{"compound": "Al2O3/Si(001) stack", "system": "Al atom (bonded to 3 O at 1.65 to 1.72 Å; 2.2 Å from the defect's centre; 6.9 Å into the amorphous Al2O3 from the other interface) at an O vacancy (charge +2; 6.7 Å into the amorphous Al2O3 from the interface) in a stack", "method": "HSE06 hybrid DFT", "remark": "one small model of the interface; includes a wider rearrangement of the stack; atoms move off their sites", "Al IAO charge (ground state) [e]": 1.48}
{"compound": "monoclinic HfO2", "system": "substitutional phosphorus on the oxygen site (P_O), threefold-coordinated O site, charge state -1, P displaced off-site on relaxation, free-carrier scattering neglected, defect concentration 1×10²⁰ cm⁻³", "method": "HSE06 (partly with r2SCAN force constants) + T-matrix and Boltzmann transport", "remark": "the same calculation in r2SCAN missed its lab check on dopants that give free carriers; the host's anharmonic force constants fit less well than usual", "mode-averaged phonon scattering rate at 1.5 THz due solely to defect-induced mass disorder [ns⁻¹]": 0.0088, "mode-averaged phonon scattering rate at 2 THz due solely to defect-induced mass disorder [ns⁻¹]": 0.028, "mode-averaged phonon scattering rate at 3 THz due solely to defect-induced mass disorder [ns⁻¹]": 0.19, "mode-averaged phonon scattering rate at 4 THz due solely to defect-induced mass disorder [ns⁻¹]": 1.9, "mode-averaged phonon scattering rate at 6 THz due solely to defect-induced mass disorder [ns⁻¹]": 15, "mode-averaged phonon scattering rate at 8 THz due solely to defect-induced mass disorder [ns⁻¹]": 25}
{"compound": "wurtzite AlN with Sb on 4.17% of the cation sites", "system": "stress-free, one quasi-random Al46Sb2N48 cell, lowest unconstrained path found for polarization reversal in 48 formula units", "method": "HSE06 on r2SCAN+rVV10 geometries", "remark": "the saddle is unconfirmed", "calculated bandgap energy (at the transition state) [eV]": 2.72}
{"compound": "baddeleyite (ZrO2)", "system": "scandium-tantalum pair (Sc_Zr–Ta_Zr), charge +1, spin 1/2, about C1 symmetry, nucleus: O with 1 Sc at 2.14 Å and 2 Zr at 2.20 to 2.26 Å, with the most spin", "method": "r2SCAN on HSE06 geometries", "¹⁷O quadrupole coupling constant [MHz]": -12.5, "spin density integrated over the atom's Voronoi cell [electrons]": 0.719}
{"compound": "hexagonal GeO2", "system": "Ga_i diffusion, path: the lowest for long-range travel along one line, charge +3", "method": "r2SCAN meta-GGA", "remark": "a rival form or path lies close; not checked against measurements", "pressure derivative of the migration barrier, dE_m/dP [Å³]": -1.2, "slope of migration energy vs. tensile biaxial strain in the (001) plane [meV/%]": -4, "min. dE_m/dε over orientations (uniaxial stress ∥ [100], tensile ε > 0) [meV/%]": -13, "max. dE_m/dε over orientations (uniaxial stress ∥ [100], tensile ε > 0) [meV/%]": 22}
{"compound": "OSG (SiCOH) with one methyl group per three Si atoms (modeled as Si30C10O55H30)", "system": "reaction Si-CH3 + CH3OH → Si-OCH3 + CH4 of one molecule with one Si-CH3 bond, site selected for a low-lying product state, Si–C distance 1.83 Å, first shell of 3 O and 1 C for the attacked Si, 3 H and 1 Si for the leaving C, Si–C–neighbor angles 110°, 111°, 112°", "method": "r2SCAN+rVV10", "remark": "this method missed its lab check on reaction energies; the glass is a bond-switching model", "Gibbs energy of reaction ΔrG (25 °C, by-product as a free gas, all partial pressures 1 bar) [eV]": -1.31, "Gibbs energy of reaction ΔrG (400 °C, by-product as a free gas, all partial pressures 1 bar) [eV]": -1.19, "Gibbs energy of reaction ΔrG (900 °C, by-product as a free gas, all partial pressures 1 bar) [eV]": -1.03}
{"compound": "reaction Al(CH3)2ClI* → Al(CH3)2I* + Cl* on Al-terminated D023-ZrAl3(110)", "method": "rev-vdW-DF2", "Al-Cl bond length in the transition state (breaking bond) [angstrom]": 2.87, "magnitude of the imaginary vibrational wavenumber at the saddle point, slab kept rigid [cm⁻¹]": 59, "net atomic Bader charges summed over the adsorbate in the transition state [e]": -0.92, "E_ZPE(TS) − E_ZPE(IS) [eV]": -0.01}
{"compound": "uncovered Ir(111) surface", "system": "reaction O2 → O* + O* (dissociative adsorption), in-plane supercell area 1.02 nm²", "method": "RPBE//r2SCAN+rVV10", "remark": "r2SCAN+rVV10 missed its lab check on barriers", "activation barrier from the adsorbed state [eV]": 0.19, "transition-state energy relative to the separated reactants [eV]": -0.51}